{"formula": "H-terminated Si(110) (one H per surface Si atom)", "case": "etch step (*Si)(*SiH)2Si(OH) + HF(g) → (*Si)(*SiH)SiF(OH) + *SiH2 (HF breaking the Si-Si chain bond), simulation cell of 1.25 nm²", "xc": "HSE06-D3(BJ)//r2SCAN+rVV10", "remark": "not checked against measurements", "adsorption energy of the pre-reaction complex (negative if exothermic) [eV]": -0.43, "energy change on forming the product from the separated reactants [eV]": -0.10}
{"formula": "bare α-quartz SiO2(0001), closed by siloxane bridges", "case": "reaction SiMe3(NMe2) → SiMe3* + NMe2* (dissociative adsorption), A = 1.44 nm² per surface cell", "xc": "r2SCAN+rVV10", "remark": "not checked against measurements", "precursor-state adsorption energy before reaction (negative = bound) [eV]": -0.50}
{"formula": "Si0.5Ge0.5(100)-(2×1), with one F on each dimer atom", "case": "etch step F2(g) → F (on a further Si) + F (on the site's own Si and its neighbour Ge), with the surface's Si-Ge parted (the first reaction of F2 near the Si-Si back bond of (*Ge)(*GeF)(*Si)SiF), at a site with one Si that starts bonded to F at 1.59, Si at 2.35, Ge at 2.39 and Ge at 2.47 Å, 1.22 nm² cell", "xc": "r2SCAN+rVV10", "remark": "not checked against measurements; one random arrangement of the alloy", "adsorption energy of the pre-reaction complex (negative if exothermic) [eV]": -0.26, "energy change on forming the product from the separated reactants [eV]": -6.81}
{"formula": "(0001) surface of β-Si3N4 covered by 6.0 NH2 and 6.0 NH per nm²", "case": "reaction N-ZrCl3* + NH3 → N-ZrCl2(NH2)* + HCl (co-reactant's ligand exchange; following N-H* + ZrCl4 → N-ZrCl3* + HCl; the grafted Zr is bonded to one N and three NH2 of the surface), A = 1.50 nm² per surface cell", "xc": "rev-vdW-DF2//r2SCAN+rVV10", "remark": "not checked against measurements", "precursor-state adsorption energy before reaction (negative = bound) [eV]": -0.47, "reaction energy ΔE, separated reactants → separated products [eV]": 1.28, "reaction energy from separated reactants to separated products, best site found [eV]": 1.19, "reaction energy excluding product desorption (separated reactants to adsorbed products) [eV]": 0.82, "E_des of the gaseous product [eV]": 0.46}